| Compound | Symmetry | System | Functional | Theoretical band gap E_g [eV] |
|---|---|---|---|---|
| LuCo2Ge2 | I4/mmm, #139 | (100) surface plane, 7.7-Å-thick slab | MS-B86bl | 0.00 |
| Ni8Ga2Sb | C2/m | - | HSEsol | 0.00 |
| HfTa4Si3 | I4/mcm, #140 | (101) surface plane, 11.3-Å-thick slab | HSE06 | 0.00 |
| HfRu3C | R-3m, #166 | - | optB86b-vdW | 0.00 |
| Rh4Ni5 | I4/mmm, #139 | (100) surface plane, 3.9-Å-thick slab | r²SCAN | 0.00 |
| Bi2S2Te | R-3m, #166 | 2D form, 1L | PBEsol+D3(BJ) | 1.29 |
| La6BiSe5 | C2/m, #12 | - | HSE06 | 0.00 |
| Ti4AlSiC2 | P-6m2, #187 | (11-20) surface plane, 6.1-Å-thick slab | HSE12 | 0.00 |
| GaBAs2 | P3m1, #156 | (11-20) surface plane, 11.0-Å-thick slab | HSE06 | 0.90 |
| FeTi2Si2 | C2/m, #12 | (010) surface plane, 3.7-Å-thick slab | LDA | 0.00 |
| Cs2PdH4 | P42/mnm, #136 | (100) surface plane, 6.1-Å-thick slab | HSE06 | 4.02 |
| ScHfP2 | I41/amd, #141 | (110) surface plane, 5.5-Å-thick slab | HSE06 | 0.00 |
| TiPt2Al4 | R-3m, #166 | - | PBEsol+SOC | 0.00 |
| GeBi2S2Te2 | R3m, #160 | - | r²SCAN | 0.99 |
| MgCdZn3Te5 | Cm, #8 | (010) surface plane, 4.4-Å-thick slab | HSE06 | 3.18 |
| Cs3Ag2Cl3IBr | I-4m2, #119 | - | mTASK | 3.10 |
| Ti4Mo3 | - | (10-11) thin film, ~11 Å thick ({433} of the parent cubic lattice), outermost Ti replaced by Hf | HSE06 | 0.00 |
| Hf2CuGe2 | C2/m, #12 | (010) surface plane, 5.7-Å-thick slab | HSE06 | 0.00 |
| Pd2Ni | P-1, #2 | - | HSE06 | 0.00 |
| TiNbSi4 | C2/m, #12 | (100) surface plane, 20.4-Å-thick slab | HSE12s | 0.00 |
| WCo2Ni | I4/mmm, #139 | (100) surface plane, 9.0-Å-thick slab | r²SCAN | 0.00 |
| Ti4InGeN2 | P-6m2, #187 | - | r²SCAN+SOC | 0.00 |
| BaMgAl2Si | Imm2 | (100) surface, 9.0 Å film | PBEsol | 0.00 |
| YLuO3 | R-3, #148 | - | HSE06 | 6.02 |